Simulation summary

Task: estimate the r2SCAN result for ScCu8 (space group I4/mmm).
Answer: mean atoms-in-molecules (AIM) charge on Sc 1.56 e and mean atoms-in-molecules (AIM) charge on Cu -0.20 e